Calculated properties

Formula & Space group & System & Theory & Remark & Result \\
\hline
YFeIrSi2 & I-4m2 & Al substituting for Fe, 1 in 5 & HSE06 & - & density of states within about 0.4 eV of the Fermi level 0.286 states/eV per atom \\
Cu6 Ge1 Se8 Ti1 & I$\bar{4}$m2 & point defect $\mathrm{Cu_{Se}}^{×}$ (next to 3 Cu and 1 Ge), 32-atom simulation cell & MS1 & - & density of states within about 0.4 eV of the Fermi level 0.498 states/eV per atom \\
Pd3Au3Ga2 & P-62m & Ni substituting for Pd, 1 in 9 & PBEsol & - & substitution energy 0.61 eV \\
thallium aluminum molybdate & P$\bar{3}$m1 & (10$\bar{1}$0) face, d$_{slab}$ = 4.8 Å & revTPSS & doubtful: it includes the strain energy of another functional's geometry & surface energy 1.83 J/m2 \\
N2 V1 Y1 & P6$_{3}$/mmc & - & HSE06 & - & computed band gap 0.32 eV \\
Ca1 La3 Te4 & Cmmm & point defect $\mathrm{Ca_{i}}^{×}$, 32-atom simulation cell & PBEsol & - & density of states within about 0.4 eV of the Fermi level 0.613 states/eV per atom \\
ordered Sr$_{0.75}$Ca$_{0.25}$O & Pm$\bar{3}$m & point defect $\mathrm{S_{O}}$ (next to 6 Sr), 1 out of 16 & r²SCAN+D4 & - & computed widest gap near the Fermi level 3.622 eV; computed gap between filled and empty levels 3.622 eV \\
Ag2 Au2 La1 & I4/mmm & (1 0 0) face, d$_{slab}$ = 8.0 Å & HISS & - & computed band gap 0.00 eV \\
Ag5 Cu4 & I4/mmm & - & PBEsol & - & energy of formation 0.04 eV/atom \\
Al7 As4 Ga1 P4 & P1 & point defect $\mathrm{Vac_{Al}}^{×}$ (site 6 of 7), 32-atom simulation cell & LDA & doubtful: the moment doesn't fit the electron count, so bands are partly filled on this k-mesh & net spin moment of the cell 1.301 μB; largest spin moment on one atom 0.434 μB \\
SnSiO4 & P63 & - & SevenNet-0 (machine-learned potential) & - & highest zone-centre vibration of the computed cell 1107 cm⁻¹ \\
Pb3 S5 Zn2 & C2/m & point defect $\mathrm{H_{i}}^{×}$, supercell size: 30 atoms, reference: pure elements & PBEsol & - & defect formation energy 0.71 eV \\
La2ZnGe & Fm-3m & neutral La vacancy, 32-atom cell & r²SCAN & doubtful: the average over energy may be far from the value at the Fermi level itself, and can even change the other way & density of states within about 0.4 eV of the Fermi level 0.671 states/eV per atom \\
Ag1 Al1 O4 Zn2 & I$\bar{4}$2m & point defect $\mathrm{F_{O}}$, 1 out of 20 & HSE06 & - & computed widest gap near the Fermi level 1.682 eV; computed gap between filled and empty levels 0.000 eV \\
Ta2MoGa & P4/mmm & - & HSE06 & - & density of states within about 0.4 eV of the Fermi level 0.420 states/eV per atom \\
Si1 Sn1 Te3 & P$\bar{1}$ & point defect $\mathrm{In_{Sn}}$, 1 out of 6 & r²SCAN+SOC & doubtful: it includes the strain energy of another functional's geometry & substitution energy -0.03 eV \\